SG4 run on MgSc2In in Fm-3m, Zn-on-Mg substitution, 1 of 8 replaced finished: density of states within about 0.4 eV of the Fermi level = 0.788 states/eV per atom
SOGGA run on TaNb2CN2 in P3m1, Se-on-C substitution (site 1 of 2), 1 of 8 replaced finished: density of states within about 0.4 eV of the Fermi level = 0.324 states/eV per atom
r²SCAN run on Sn4SiGe5 in Cm, neutral Si on the Sn site (site 2 of 4), 30-atom host supercell finished: density of states within about 0.4 eV of the Fermi level = 0.062 states/eV per atom
WC run on Mo3Al2C in P4132 finished: density of states within about 0.4 eV of the Fermi level = 0.684 states/eV per atom
r²SCAN run on PuSe in Pm-3m, neutral Se vacancy defect, 32-atom host supercell finished: density of states within about 0.4 eV of the Fermi level = 0.849 states/eV per atom, spin polarisation near the Fermi level = 96.62 %, net spin moment of the cell = 98 μB, largest spin moment on one atom = 5.446 μB
HSE run on Sc3Ni3LiZn2Al3 in Imm2 finished: density of states within about 0.4 eV of the Fermi level = 0.390 states/eV per atom, energy of mixing from ScNiZnAl and ScNiLiAl in the F-43m structure = -6.818 meV/atom
DFT-LDA run on Ir2RhCo4Ni in P4/mmm, neutral Ir vacancy defect (next to 8 Co and 4 Ni), 32-atom host supercell finished: density of states within about 0.4 eV of the Fermi level = 1.661 states/eV per atom, spin polarisation near the Fermi level = -15.50 %, net spin moment of the cell = 27.08 μB, largest spin moment on one atom = 1.530 μB
r2SCAN+rVV10 run on VNi14Ga in P4/mmm, Ag-on-Ni substitution (site 1 of 5), 1 of 28 replaced (remark: doubtful) finished: density of states within about 0.4 eV of the Fermi level = 0.958 states/eV per atom, spin polarisation near the Fermi level = -61.19 %, net spin moment of the cell = 11.65 μB, largest spin moment on one atom = 0.940 μB
optPBE-vdW run on BaAg2In2 in Cmme finished: density of states within about 0.4 eV of the Fermi level = 0.618 states/eV per atom
r2SCAN+SOC run on ScHfP2 in I41/amd, Y-on-Hf substitution, 1 of 8 replaced finished: density of states within about 0.4 eV of the Fermi level = 0.293 states/eV per atom
GGA-PBEsol run on Ba2PdAg3Sb4 in P-4m2, neutral interstitial H, 30-atom host supercell (remark: doubtful) finished: density of states within about 0.4 eV of the Fermi level = 0.352 states/eV per atom
r²SCAN run on Sc4Pt2PdCu in R-3m, neutral Pd-on-Pt antisite, 32-atom cell finished: density of states within about 0.4 eV of the Fermi level = 0.604 states/eV per atom
TPSS run on Cr3Si-type V3Ni finished: density of states within about 0.4 eV of the Fermi level = 1.356 states/eV per atom
r²SCAN run on VNi12Sb3 in P4/mmm, Al-on-Ni substitution (site 5 of 5), doped with 4.17% aluminum finished: density of states within about 0.4 eV of the Fermi level = 0.788 states/eV per atom
GGA-PBEsol run on Ru2CoPtAl4 in Cmmm, neutral Al-on-Ru antisite, 32-atom cell finished: density of states within about 0.4 eV of the Fermi level = 0.349 states/eV per atom, spin polarisation near the Fermi level = 2.12 %, net spin moment of the cell = 1.667 μB, largest spin moment on one atom = 0.544 μB
HSE run on Y5Sc3 in P4mm, neutral Y interstitial, 32-atom host supercell finished: density of states within about 0.4 eV of the Fermi level = 1.261 states/eV per atom